crystal	system	functional	remark	result
dissociation of SiH3OC(CH3)(CHC(CH3)(O))* into acac* and SiH3* on Si-terminated PtSi(011) (b < a < c setting)	acac: acetylacetonate	harmonic transition-state theory on rev-vdW-DF2	this method missed its lab check on barriers; the saddle is mainly another motion than the bond's breaking	log10 kb (s⁻¹ per site, unit coverages) at 300 °C -0.2; log10 of the reaction probability per incident gas molecule at 300 °C 0.0
reaction C6H6* → cyclo[CCHCHCHCHCH]* + H* on N/Ti-terminated TiN(100)	-	harmonic transition-state theory on RPBE//rev-vdW-DF2	-	log10 kb (s⁻¹ per site, unit coverages) at 300 °C 7.5; log10 of the reaction probability per incident gas molecule at 300 °C -16.8
reaction Co(acac)2* → Co(CH3C(O)CHC(CH2)O)(acac)* + H* on Al/Co-terminated CoAl(110)	acac: acetylacetonate	harmonic transition-state theory on RPBE//rev-vdW-DF2	the program warned about an electronic state	log10 kb (s⁻¹ per site, unit coverages) at 300 °C 1.8
reaction AlH3* + CuI* → AlH3I* + Cu* on Cu(111)	-	harmonic transition-state theory on r2SCAN+rVV10//rev-vdW-DF2	the same calculation in rev-vdW-DF2 missed its lab check on barriers; a bond is so stretched that an adsorbate may be little more than its pieces; close to its periodic image, so may depend on the cell's size; the barrier may be too low, as DFT didn't follow the whole path; no saddle was found on the path	log10 kb (s⁻¹ per site, unit coverages) at 300 °C 12.1